Computed values

| crystal | space group | system | method | remark | result | observed |
|---|---|---|---|---|---|---|
| CoNi3Ge2Si2 | Pm | - | revPBE | - | density of states within about 0.2 eV of the Fermi level 0.280 states/eV per atom | - |
| NbTaS5 | Amm2 | at 1.5 GPa | GGA-PBE | - | density of states within about 0.2 eV of the Fermi level 0.570 states/eV per atom | - |
| half-Heusler NiMnSb | F-43m | - | PW91 | - | density of states within about 0.2 eV of the Fermi level 0.270 states/eV per atom; mean Fermi velocity 7.545 10⁵ m/s; spin polarisation near the Fermi level 84.44 %; largest spin moment on one atom 3.761 μB | ordered moment = 3.85 μB (half-Heusler, for Mn, spin moment only, XMCD sum rules) |
| MgCd | P3m1 | +4.5% biaxial strain in the (0001) plane, other dimensions held | WC | doubtful: the k-mesh, or the interpolation on it, may be too coarse | density of states within about 0.2 eV of the Fermi level 0.442 states/eV per atom | - |